Calculated properties

Crystal; Space group; System; Theory; Remark; Result
CdLi2O4Pb; I-42m, No. 121; -; GGA-PBEsol; without LO-TO splitting; highest zone-center phonon 537 cm⁻¹
As3Cu2SbSn2; C2, No. 5; -; HSE; doubtful: it includes the strain energy of another functional's geometry; formation energy 0.01 eV per atom
AlInGaBAs4; Pm; at 1.5 GPa; r²SCAN; -; computed smallest direct gap 0.671 eV
CaAuAs; P63mc; -; GGA-PBEsol; without LO-TO splitting; highest zone-center phonon 224 cm⁻¹